Computed values

We ran DFT-r2SCAN on ScTi3S6 (space group P-1) and found that its plasma frequency ωp is 0.87 eV, its rms Fermi velocity ⟨v_F²⟩^(1/2) is 1.76 ×10⁵ m/s, its resistivity–mean free path product (ρλ) is 126 ×10⁻¹⁶ Ω m², its minimum plasma energy ħω_p is 0.52 eV, its maximum Drude plasma frequency is 1.28 eV and its best-axis ρλ is 67.9 ×10⁻¹⁶ Ω m².
When Pd4GeP (space group Pnma) is calculated with DFT-r2SCAN, the minimum Pd–P interatomic distance is 2.37 angstrom and the minimum Pd–Ge interatomic distance is 2.49 angstrom.
When CoSc2IO8 (space group Cmmm) is calculated with DFT-r2SCAN, the minimum Co–O interatomic distance is 1.86 angstrom, the minimum I–O interatomic distance is 1.87 angstrom and the minimum Sc–O interatomic distance is 2.04 angstrom.
When MgRh6Ga5 (space group Immm) is calculated with DFT-r2SCAN, the density of states at the Fermi level is 0.15 per eV per atom.